According to DFT-PBE, zinc-blende cadmium selenide (under uniaxial strain of -3% in the [001] direction) has a wavenumber of the lowest-lying optical phonon at the Brillouin zone centre (negative if imaginary) of 154.8 cm^-1.

According to DFT-PBEsol, PdTe2 (palladium ditelluride) [P-3m1] has a wavenumber of the lowest-lying optical phonon at the Brillouin zone centre (negative if imaginary) of 81.31 cm^-1.

According to DFT-PBEsol, BAlSb2 [P3m1] has a wavenumber of the lowest-lying optical phonon at the Brillouin zone centre (negative if imaginary) of 47.74 cm^-1.

At the DFT-PBE level, gamma′-NbCo3 (under biaxial strain of -1% in the (001) plane) shows a wavenumber of the lowest-lying optical phonon at the Brillouin zone centre (negative if imaginary) of 181.0 cm^-1.

According to MACE-MPA-0 (machine-learned potential), InGaNSb [P2221] (remark: doubtful: it relaxed to a cell whose proportions differ from the given one's by over 8%) has a wavenumber of the lowest-lying optical phonon at the Brillouin zone centre (negative if imaginary) of 26.16 cm^-1.

In experiments on TiO2 (anatase, I41/amd), the refractive index is 2.5 (rounded value). In experiments on TiO2 (phase not stated), the size of the birefringence is 0.287 (single crystal). In experiments on TiO2 (rutile, P42/mnm), the electronic permittivity is 7.37 (weighted mean over directions). According to DFT-PBEsol, TiO2 (titanium dioxide) [P42/nmc] has a wavenumber of the lowest-lying optical phonon at the Brillouin zone centre (negative if imaginary) of -101.9 cm^-1, an average high-frequency dielectric constant of 8.084, a static refractive index n(0) averaged over directions of 2.843 and a birefringence (ne − no) of -0.447.

According to MACE-MPA-0 (machine-learned potential), antifluorite rubidium sulfide [Fm-3m] ((001) in-plane biaxial strain of -3%, no out-of-plane cell relaxation) has a wavenumber of the lowest-lying optical phonon at the Brillouin zone centre (negative if imaginary) of 80.60 cm^-1.

According to GFN1-xTB (tight binding), ordered Sn0.25Si0.75C [Amm2] (uniaxial [100] strain of +1.6%, laterally clamped) has a wavenumber of the lowest-lying optical phonon at the Brillouin zone centre (negative if imaginary) of 138.4 cm^-1.

At the MACE-MPA-0 (machine-learned potential) level, PbGaAlTe4 [I222] shows a wavenumber of the lowest-lying optical phonon at the Brillouin zone centre (negative if imaginary) of -44.23 cm^-1.

At the MACE-MPA-0 (machine-learned potential) level, Sc2YN3 [P-3m1] shows a wavenumber of the lowest-lying optical phonon at the Brillouin zone centre (negative if imaginary) of 151.2 cm^-1.

At the PET-OMAD-S (machine-learned potential) level, WC-type molybdenum monocarbide (+0.75% [1-100]/[11-20] shear strain) shows a wavenumber of the lowest-lying optical phonon at the Brillouin zone centre (negative if imaginary) of 578.6 cm^-1.

According to GFN1-xTB (tight binding), ordered Sn0.0625Ge0.0625Si0.875 [P-42m] has a wavenumber of the lowest-lying optical phonon at the Brillouin zone centre (negative if imaginary) of 68.23 cm^-1.

At the DFT-PBEsol level, Al2Mo [Fm-3m] shows a wavenumber of the lowest-lying optical phonon at the Brillouin zone centre (negative if imaginary) of 266.6 cm^-1.

At the vdW-DF-C09 level, Ruddlesden-Popper Ba2SnO4 [I4/mmm] (-2.4% biaxial strain in the (001) plane) shows a wavenumber of the lowest-lying optical phonon at the Brillouin zone centre (negative if imaginary) of 102.8 cm^-1.

According to PET-OMAD-S (machine-learned potential), NbTiMo2Si8 [Pm] has a wavenumber of the lowest-lying optical phonon at the Brillouin zone centre (negative if imaginary) of 122.4 cm^-1.

According to DFT (r2SCAN), Cd5ZnS3Se3 [P3m1] has a wavenumber of the lowest-lying optical phonon at the Brillouin zone centre (negative if imaginary) of 23.19 cm^-1.

According to PET-OMat-S (machine-learned potential), Mn2Co5Pt [P4/mmm] has a wavenumber of the lowest-lying optical phonon at the Brillouin zone centre (negative if imaginary) of 79.71 cm^-1.

According to DFT (LDA), Zn2NCl [P3m1] (under biaxial strain of +3% in the (0001) plane) has a wavenumber of the lowest-lying optical phonon at the Brillouin zone centre (negative if imaginary) of 70.89 cm^-1.

At the DFT-PBE level, zinc-blende Si0.5Ge0.5 (+3.6% [110]/[001] shear strain) shows a wavenumber of the lowest-lying optical phonon at the Brillouin zone centre (negative if imaginary) of 392.1 cm^-1.

According to PET-OMAD-S (machine-learned potential), Na2Mg5Sn3 [I4/mmm] has a wavenumber of the lowest-lying optical phonon at the Brillouin zone centre (negative if imaginary) of 46.99 cm^-1.

Measurements on Ba0.5Sr0.5TiO3 (alloy, Pm-3m) find an electronic permittivity of 5.72 (298 K, square of refractive index, film deposited at 40% OMR, refractive index squared) and a refractive index of 2.45 (film, at 470 nm, 298 K). According to DFT (r2SCAN), ordered Ba0.5Sr0.5TiO3 [Amm2] has a wavenumber of the lowest-lying optical phonon at the Brillouin zone centre (negative if imaginary) of -60.49 cm^-1, an average high-frequency dielectric constant of 5.415 and a static refractive index n(0) averaged over directions of 2.327.

According to rev-vdW-DF2, BSb [P63/mmc] has a wavenumber of the lowest-lying optical phonon at the Brillouin zone centre (negative if imaginary) of -132.6 cm^-1.

At the PBE+D3(BJ) level, chalcopyrite silver aluminum selenide [I-42d] (under biaxial strain of +1.5% in the (110) plane) shows a wavenumber of the lowest-lying optical phonon at the Brillouin zone centre (negative if imaginary) of 22.19 cm^-1.

At the DFT (r2SCAN) level, zinc-blende boron phosphide [F-43m] (uniaxial [111] strain of +3%, laterally clamped) shows a wavenumber of the lowest-lying optical phonon at the Brillouin zone centre (negative if imaginary) of 769.0 cm^-1.

According to SevenNet-0 (machine-learned potential), Be12Cr [I4/mmm] has a wavenumber of the lowest-lying optical phonon at the Brillouin zone centre (negative if imaginary) of 182.0 cm^-1.

At the MACE-MPA-0 (machine-learned potential) level, KBiHf2O6 [C2/m] shows a wavenumber of the lowest-lying optical phonon at the Brillouin zone centre (negative if imaginary) of -42.57 cm^-1.

At the MACE-MPA-0 (machine-learned potential) level, Hf2Nb2MoC5 [R-3m] shows a wavenumber of the lowest-lying optical phonon at the Brillouin zone centre (negative if imaginary) of -60.78 cm^-1.

When unstrained KI (Fm-3m) is measured, the electronic permittivity is 2.62 (square of refractive index) and the refractive index is 1.6731 (at 546 nm, 293 K). At the DFT-PBEsol level, KI [Pm-3m] (+1.6% biaxial strain in the (110) plane) shows a wavenumber of the lowest-lying optical phonon at the Brillouin zone centre (negative if imaginary) of 63.27 cm^-1, an average high-frequency dielectric constant of 3.359 and a static refractive index n(0) averaged over directions of 1.833.

According to optB88-vdW, ordered AlP0.25As0.75 [P-43m] has a wavenumber of the lowest-lying optical phonon at the Brillouin zone centre (negative if imaginary) of 104.0 cm^-1.

According to MACE-MPA-0 (machine-learned potential), ordered Hg0.25Zn0.75Se0.5Te0.5 [Pm] has a wavenumber of the lowest-lying optical phonon at the Brillouin zone centre (negative if imaginary) of 31.42 cm^-1.

According to MEAM (force field), CoCu [Cm] has a wavenumber of the lowest-lying optical phonon at the Brillouin zone centre (negative if imaginary) of 131.7 cm^-1.

At the DFT-PBEsol level, cubic SrTiO3 [Pm-3m] (remark: doubtful) shows a wavenumber of the lowest-lying optical phonon at the Brillouin zone centre (negative if imaginary) of -70.00 cm^-1.